formula; symmetry; system; theory; result; experiment
MgSiO3 post-perovskite; Cmcm; -; HSE; calculated energy gap 7.04 eV; MgSiO3 (enstatite, Pbca): band gap 8.8 eV (300 K, normal-incidence specular reflectance)
orthorhombic In2Ga3AlAs6; No. 21; +1.5% biaxial strain parallel to (001); GW (G₀W₀@HSE06); calculated smallest direct gap 1.129 eV; -
monoclinic Ta3SBr7; No. 8; +1.5% [010] uniaxial strain; HSE12; "E_onset (α = 10 μm⁻¹) 1.991 eV; reflectance R at λ = 589 nm 25.41 %; RI at 589 nm 2.768; extinction coefficient κ (λ = 589 nm) 0.804; RI at 193 nm 2.321; extinction coefficient κ (λ = 193 nm) 0.774"; -
tetragonal Zr2Si; No. 140; ε = +2.4% along [110], all other strain components zero; CHGNet 0.3.0 (machine-learned potential); "ΔE vs. the undeformed cell 5.613 meV per atom; uniaxial stress σ (positive in tension) 4.008 GPa"; -